Computed values

When MoLa<sub>2</sub>SiO<sub>8</sub> (P2<sub>1</sub>/c) is calculated with r²SCAN, the electron effective mass along [001] is 12 m0 and the electron effective mass m<sub>e</sub>* along the b direction is 15 m0.
When AlRu<sub>3</sub>La<sub>3</sub> (Cmcm) is calculated with r²SCAN, the CIELAB lightness is 81, the CIE a* is 0.00, the colour coordinate b* is 0.00 and the colour coordinate C* (CIELAB) is 0.00.